PtAgBi2 (P-3m1, no. 164), (11-20) facet, d_slab = 8.9 Å | PET-OMAD-S (machine-learned potential) | specific surface energy: 0.72 J/m2
Cs3K2AuAs2 (R-3m, no. 166), (11-20) facet, d_slab = 11.9 Å | HISS (remark: doubtful: it includes the strain energy of another functional's geometry) | specific surface energy: 0.29 J/m2
RbAu2PSe4 (I222, no. 23), (100) facet, d_slab = 12.8 Å | HSE06 | specific surface energy: 0.19 J/m2
Rh3Ni (Pm-3m, no. 221), (111) facet, d_slab = 4.3 Å | HSE06 (remark: doubtful: it includes the strain energy of another functional's geometry) | specific surface energy: 1.79 J/m2
Ru4Pt (P63/mmc, no. 194), (10-10) facet, d_slab = 7.0 Å | PET-OMAD-S (machine-learned potential) | specific surface energy: 2.80 J/m2
CaV2O6 (C2/c, no. 15), (010) facet, d_slab = 9.8 Å | HSE06 | specific surface energy: 0.47 J/m2
CsCl-type GdCu, (110) facet, d_slab = 7.3 Å | HSEsol (remark: doubtful: it includes the strain energy of another functional's geometry) | specific surface energy: 1.14 J/m2
SrAu2AgZn2 (P-3m1, no. 164), (10-10) facet, d_slab = 7.7 Å | r2SCAN | specific surface energy: 1.03 J/m2